First-principles data

Within HSE06 + one-dimensional multiphonon theory, Al on C's site in 4H-SiC (P63mc) (on the quasi-cubic site of C, net spin 2 μB at charge +3 and 1 μB at charge +2) (remark: the spin is unsure; the same atoms are lower as another defect; the repulsion is overstated; such values missed their lab check badly, and real capture can be far faster) is found to have a direct non-radiative multiphonon capture cross-section for holes at 300 K, defect initially in charge state +2 of 1.4e-19 cm², a direct non-radiative multiphonon capture cross-section for holes at 150 K, defect initially in charge state +2 of 4.9e-21 cm², a direct non-radiative multiphonon capture cross-section for holes at 450 K, defect initially in charge state +2 of 6.8e-19 cm², a nonradiative hole capture coefficient at 300 K, direct multiphonon emission, for a centre initially in charge state +2 of 1.3e-12 cm³/s and a local Arrhenius activation energy of the cross-section for capturing a hole at charge +2, near 300 K of 0.11 eV. Within rev-vdW-DF2, CuCl* decomposition into Cu* + Cl* on aluminum-terminated θ-CuAl2(001) with 6.2 C2H5 per nm² already adsorbed (1.46 nm² surface supercell) (remark: this method missed its lab check on clean surfaces' barriers; the layer has a lower arrangement that the search missed; the surface itself rearranges; any barrier to entering the layer is left out) is found to have an ETS relative to the gas-phase reactant of -1.99 eV. Within HISS, a C_Si-Al_Si pair in β-trisilicon tetranitride (total magnetization (μB): 1 for q = 0, 0 for q = -1, metastable minimum for q = 0) (remark: such values missed their lab check) is found to have a lattice relaxation energy in charge state 0, starting from the relaxed structure of charge state -1 of 0.94 eV, a mean number of phonons emitted (Huang–Rhys factor) on relaxing in charge state 0 from the charge -1 geometry of 13, an effective phonon energy ħΩ in charge state 0, along the 0/-1 configuration coordinate of 65 meV, a lattice relaxation energy in charge state -1, starting from the relaxed structure of charge state 0 of 1.06 eV, a mean number of phonons emitted (Huang–Rhys factor) on relaxing in charge state -1 from the charge 0 geometry of 13 and an effective phonon energy ħΩ in charge state -1, along the 0/-1 configuration coordinate of 75 meV. Interstitial Au in alpha-Al2O3 (R-3c) (charge 0, spin 1/2, about C1 symmetry, nucleus: Al with 5 O at 1.79 to 1.95 Å, 2.28 Å from the atom with the most spin) was studied in DD-PBE0 on HSE06 geometries (remark: this charge is never the stable one; the isotropic part lacks core polarization), where its isotropic hyperfine parameter a for ²⁷Al equals 141 MHz and its ²⁷Al anisotropic hyperfine constant b (A∥ = a + 2b) equals 8.69 MHz. Within DD-r²SCAN, C on O's site next to La on Hf's site in monoclinic HfO2 (P21/c) (on the O site with 4 Hf neighbours at a mean 2.20 Å, net spin 1 μB at charge -2 and 0 μB at charge -3, in a metastable form at charge -3) (remark: the pair isn't bound at some charges) is found to have a (−2/−3) charge transition level above the VBM of 4.51 eV and a (−2/−3) charge transition level below the CBM of 2.07 eV. tungsten diffusion along the (11-23)[1-100] symmetric tilt grain boundary in hexagonal close-packed ruthenium was studied in PBEsol (remark: the same calculation in r2SCAN missed its lab check), where its substitutional W energy relative to the most stable W site there equals 0.00 eV, its energy difference between the substitutional W–vacancy pair on Ru sites and the most stable state of W there equals 1.88 eV and its energy difference between the W interstitial or interstitialcy and the most stable state of W there equals 1.90 eV. An In atom (bonded to 5 O at 2.02 to 2.29 Å) in amorphous InZnO_x (In/Zn = 1/1) (defect-free quenched configuration #5) was studied in r²SCAN with semicore states (remark: such values missed their lab check, which had only other elements; a learned potential made the glass), where its indium-115 quadrupolar coupling C_Q equals -322 MHz. Within r2SCAN, a Ga atom (bonded to 4 O; 3.73 Å from the defect) at an O vacancy holding two H (charge +2; as one H on metal and a hydroxyl; the missing O was bonded to 1 In and 2 Ga; nearest metals Ga at 1.8 Å, Ga at 1.9 Å, In at 2.5 Å, Ga at 3.2 Å and Ga at 3.6 Å) in amorphous InGaO_x (In/Ga = 1/5) (remark: such values missed their lab check; a learned potential made the glass) is found to have a quadrupole interaction constant C_Q of the ⁷¹Ga nucleus of 24.7 MHz and an EFG tensor asymmetry of 0.23. Pt_Si in zinc-blende Si0.5Ge0.5 (F-43m) (an ordered alloy, charge +2, atom: Si with 4 Ge at 2.39 to 2.42 Å, 4.0 Å from the defect) was studied in r²SCAN ΔSCF (remark: such values missed their lab check; one k-point can split like atoms by about 0.3 eV; the frozen core may make Si's shifts 10 to 20% too large), where its Si 2p core-level binding energy shift from the defect-free crystal equals 0.40 eV, its initial-state term of ΔEB(Si 2p) (defective minus perfect crystal) equals 0.45 eV and its core-hole screening component of the silicon 2p XPS chemical shift vs. the defect-free crystal equals -0.05 eV. An O atom (bonded to 1 In and 2 Ga at 1.83 to 2.16 Å) (the lower in coupling of 2 such) in amorphous InGaO_x (In/Ga = 1/2) (defect-free quenched configuration #6) was studied in r²SCAN with semicore states (remark: such values missed their lab check; a learned potential made the glass; the sign means little, as η is near 1), where its oxygen-17 quadrupolar coupling C_Q equals 3.66 MHz. Gd_Mg in ordered Mg0.75Cd0.25Te (P-43m) (ordered alloy) was studied in DD-RSH-CAM (remark: this method missed its lab check), where its lower end of the stable charge-state range equals -1 e. A Ga atom (bonded to 4 O; 3.39 Å from the defect) at an O vacancy with one H 2.6 Å away (charge -1; as H on metal; the missing O was bonded to 3 Ga; the metals nearest to the vacant site are Ga at 1.4 Å, Ga at 1.6 Å, Ga at 2.2 Å, Ga at 3.4 Å and Zn at 3.4 Å) in amorphous GaZnO_x (Ga/Zn = 2/1) was studied in r2SCAN (remark: such values missed their lab check; a learned potential made the glass; metals trap two of the electrons), where its quadrupole interaction constant C_Q of the ⁷¹Ga nucleus equals 19.2 MHz and its EFG tensor asymmetry equals 0.62. Within r2SCAN, an O_i-N_Si pair in diamond cubic elemental silicon (μ_tot(q = +1) = 0 μB, μ_tot(q = 0) = 1 μB) (remark: this method missed its lab check) is found to have a (+1/0) charge transition level above the VBM of 0.00 eV and a (+1/0) charge transition level below the CBM of 0.77 eV. Interstitial I in NiSi (Pnma) (I takes a site of Si and pushes that atom out, under 1 bar each of HI and H2, if no compound forms) was studied in r2SCAN (remark: not checked against measurements; the lowest interstitial has a host atom off its site, which may take a high barrier to reach; the small cell strains the interstitial, raising its energy), where its log₁₀ ceq (dissolved I atoms per host atom, T = 100 °C) equals -100.1, its log₁₀ ceq (dissolved I atoms per host atom, T = 400 °C) equals -57.9 and its log₁₀ ceq (dissolved I atoms per host atom, T = 800 °C) equals -38.2. gaseous SnF (name: tin monofluoride) was studied in G0W0@ωB97X-D3(BJ)//ωB97X-D3(BJ) (remark: not checked against measurements), where its EB of occupied level 7 (numbered from the HOMO, degenerate levels grouped) equals 16.2 eV and its EB of occupied level 8 (numbered from the HOMO, degenerate levels grouped) equals 34.6 eV. Within optB88-vdW//rev-vdW-DF2, SiH2CH3 adsorbed on Si-terminated MnP-structured RhSi(011) (b < a < c) precovered with 8.8 Cl nm⁻² (1.58 nm² surface supercell) (remark: the same calculation in rev-vdW-DF2 missed its lab check on clean surfaces) is found to have a formation energy E_f with respect to gaseous CH4, SiH4 and H2 of -0.44 eV and a change in adsorption energy relative to the clean surface (positive = weaker binding) of 0.49 eV.